DFT results

Ca2PtAu in Amm2
functional: r²SCAN
remark: without LO-TO splitting
highest zone-center phonon frequency: 206 cm⁻¹

Co3PtN in #221
functional: GGA-PBEsol
remark: without LO-TO splitting
highest zone-center phonon frequency: 572 cm⁻¹

MgTiCuZn in #216, +3% biaxial strain parallel to (110)
functional: r²SCAN
remark: without LO-TO splitting
highest zone-center phonon frequency: 292 cm⁻¹

Mg3N2 in #194, -2.25% biaxial strain parallel to (0001)
functional: GGA-PBEsol
remark: without LO-TO splitting
highest zone-center phonon frequency: 694 cm⁻¹

Ti2ZrZn3 in #123
functional: GGA-PBEsol
remark: without LO-TO splitting
highest zone-center phonon frequency: 244 cm⁻¹

VNi5 in #216
functional: HSE
remark: without LO-TO splitting
highest zone-center phonon frequency: 482 cm⁻¹

P2Se3 in P-3m1
functional: rev-vdW-DF2
remark: without LO-TO splitting
highest zone-center phonon frequency: 357 cm⁻¹

BaGeF4 in P4/mmm
functional: SevenNet-l3i5 (machine-learned potential)
remark: without LO-TO splitting
highest zone-center phonon frequency: 342 cm⁻¹

NaCdAs in #187
functional: PET-MAD-S 1.6 (machine-learned potential)
remark: without LO-TO splitting
highest zone-center phonon frequency: 212 cm⁻¹

Hf4Al in #87
functional: HISS
remark: without LO-TO splitting
highest zone-center phonon frequency: 240 cm⁻¹

Ti2Rh in #139, +0.5% biaxial strain parallel to (100)
functional: PET-MAD-S 1.6 (machine-learned potential)
remark: without LO-TO splitting
highest zone-center phonon frequency: 329 cm⁻¹

In4GaP2Sb3 in R3m
functional: r²SCAN
remark: without LO-TO splitting
highest zone-center phonon frequency: 336 cm⁻¹